Calculated properties

With HSE06-D3(BJ)//r2SCAN+rVV10, we obtain for the etch step (*Si)2(*SiF)Si• + NF3(g) → (*Si)2(*SiF)SiF + NF2(g) (the dangling bond taking F from NF3) on (100) silicon with a 2×1 dimer reconstruction and every dimer atom singly F-terminated (supercell cross-section 1.18 nm²) (remark: its k-points omit Γ, so the gap may be too wide) a position of the slab's lowest empty electronic level after the step and loss of any gaseous product (vacuum level set to zero) of -5.26 eV. With HSE06-D3(BJ)//r2SCAN+rVV10, we obtain for the etch step (*O)Si(CH3)3 + H2O(g) → *OH + Si(CH3)3(OH)(g) (H2O breaking the last Si-O back bond) on SiO₂(101) surface in the α-cristobalite phase with a silanol number of 4.9 OH/nm² (single silanols) (supercell cross-section 1.63 nm²) a position of the slab's lowest empty electronic level after the step and loss of any gaseous product (vacuum level set to zero) of -1.46 eV.